{"formula": "thallium bismuth diselenide", "sg": "R3m", "xc": "HSE", "energy of formation [eV per atom]": -0.46}
{"formula": "NiMgP", "sg": "P-6m2", "xc": "HSE", "remark": "doubtful: it includes the strain energy of another functional's geometry", "energy of formation [eV per atom]": -0.59}
{"formula": "Au2BaBP", "sg": "I4mm", "xc": "OFR2", "energy of formation [eV per atom]": -0.34}
{"formula": "VZn2Ga", "sg": "P4/mmm", "xc": "vdW-DF2", "energy of formation [eV per atom]": 0.02}